First-principles data

Crystal, Symmetry, Case, Functional, Remark, Result
NbMoN2, No. 187, -, SevenNet-0 (machine-learned potential), -, atomic volume 11 Å3/atom
orthorhombic MgGeN2, Pna21, +3% uniaxial strain along [010], PET-OMat-S (machine-learned potential), -, atomic volume 12 Å3/atom
SiTe2, -, 2D slab, LDA, -, density of states within about 0.2 eV of the Fermi energy 0.441 states/eV per atom
WMo3S8, No. 44, -, GFN1-xTB (tight binding), doubtful: it relaxed to a cell whose proportions differ from the given one's by over 8%, wavenumber of the lowest-lying optical phonon at the Brillouin zone centre (negative if imaginary) 21.63 cm-1